First-principles data

Q: What does HSE06 with spin-orbit coupling where it matters, averaged at 300 K, over all directions give for monoclinic ordered TlInSe0.5S1.5 (C2/c) (carriers: holes)?
A: The average hole effective mass (HSE06) is 0.41 m₀.

Task: estimate the HSE06 with spin-orbit coupling where it matters, averaged at 300 K, over all directions result for rhombohedral Li2Ni31O32 (R-3m) (carriers: holes) (remark: without spin-orbit coupling).
Answer: average hole effective mass (HSE06) 1.49 m₀

Task: estimate the HSE06 with spin-orbit coupling where it matters, averaged at 300 K, over all directions result for Tl3AsO3 (R3m).
Answer: average hole effective mass (HSE06) 0.87 m₀

Task: estimate the HSE06 with spin-orbit coupling where it matters, averaged at 300 K, over all directions result for Mg3In2AlP3Se2S (Pmn21).
Answer: average hole effective mass (HSE06) 0.40 m₀

Task: estimate the HSE06 with spin-orbit coupling where it matters, averaged at 300 K, over all directions result for Mg2Al2GeTe3 (P21) (carriers: holes).
Answer: average hole effective mass (HSE06) 0.66 m₀

Task: estimate the HSE06 with spin-orbit coupling where it matters, averaged at 300 K, over all directions result for orthorhombic Mg2ZnBeTe4 (Pmn21) (carriers: holes).
Answer: average hole effective mass (HSE06) 0.61 m₀

Q: What does HSE06 with spin-orbit coupling where it matters, averaged at 300 K, over all directions give for CaAl2Si2-type BaMg2As2?
A: The average hole effective mass (HSE06) is 0.56 m₀.

Task: estimate the HSE06 with spin-orbit coupling where it matters, averaged at 300 K, over all directions result for monoclinic AgGaSi3H2Br3 (C2/m) (carriers: holes).
Answer: average hole effective mass (HSE06) 0.57 m₀

Task: estimate the HSE06 with spin-orbit coupling where it matters, averaged at 300 K, over all directions result for AgAl3P2S2 (Pmc21).
Answer: average hole effective mass (HSE06) 1.01 m₀

Q: What does HSE06 with spin-orbit coupling where it matters, averaged at 300 K, over all directions give for trigonal AgMgBeAlTe4 (P3m1)?
A: The average hole effective mass (HSE06) is 0.55 m₀.

Task: estimate the HSE06 with spin-orbit coupling where it matters, averaged at 300 K, over all directions result for orthorhombic CdAl2Te4 (Pmn21) (carriers: holes).
Answer: average hole effective mass (HSE06) 0.47 m₀